{"formula": "cubic BiCu4Sn", "sg": "F-43m", "xc": "WC", "enthalpy of formation [eV/atom]": 0.12}
{"formula": "Pt4Pd6LiZn", "sg": "I4/mmm", "xc": "r²SCAN+rVV10", "enthalpy of formation [eV/atom]": -0.20}
{"formula": "tetragonal AuTa", "sg": "P4/mmm", "case": "3:3 superlattice", "xc": "DFT-PBEsol", "enthalpy of formation [eV/atom]": -0.12}
{"formula": "hexagonal C2GeSnTi4", "sg": "P-6m2", "xc": "WC", "remark": "doubtful: it includes the strain energy of another functional's geometry", "enthalpy of formation [eV/atom]": -0.87}
{"formula": "tetragonal Al2Au3Ta", "sg": "P4/mmm", "xc": "DFT-PBEsol", "enthalpy of formation [eV/atom]": -0.26}
{"formula": "FeCo2Pt6Ni3", "sg": "C2/m", "xc": "DFT-PBEsol", "enthalpy of formation [eV/atom]": -0.11}
{"formula": "tetragonal AlH5Li2", "sg": "P4/mmm", "xc": "vdW-DF3-opt1", "enthalpy of formation [eV/atom]": -0.17}
{"formula": "hexagonal LaPt", "sg": "P63/mmc", "xc": "DFT-PBEsol", "enthalpy of formation [eV/atom]": -1.06, "expt.": "LaPt (Cmcm): formation enthalpy -1.03 eV/atom (298 K, high temperature calorimetry)"}
{"formula": "monoclinic BiLaO4", "sg": "C2/c", "xc": "DFT (LDA)", "remark": "doubtful: it includes the strain energy of another functional's geometry", "enthalpy of formation [eV/atom]": -2.35}
{"formula": "cubic Fe2Pt", "sg": "Fd-3m", "xc": "DFT-PBEsol", "enthalpy of formation [eV/atom]": -0.09}
{"formula": "tetragonal aluminum monoxycarbide", "sg": "I-42d", "xc": "AM05", "enthalpy of formation [eV/atom]": -1.15}
{"formula": "Ti2FeIr2NiAl2", "sg": "P-4m2", "xc": "r²SCAN-L", "enthalpy of formation [eV/atom]": -0.82}
{"formula": "tetragonal Ag2CsRbS2", "sg": "P4mm", "xc": "DFT-HSE06", "enthalpy of formation [eV/atom]": -0.68}
{"formula": "tetragonal CaCoGeSi2", "sg": "I4mm", "xc": "RPA@r²SCAN", "enthalpy of formation [eV/atom]": -0.33}
{"formula": "tetragonal NiSiSn2Sr", "sg": "I4mm", "xc": "PET-OMat-S (machine-learned potential)", "enthalpy of formation [eV/atom]": -0.40}
{"formula": "chalcopyrite zinc germanium nitride", "xc": "TPSS", "remark": "doubtful: it includes the strain energy of another functional's geometry", "enthalpy of formation [eV/atom]": -0.15}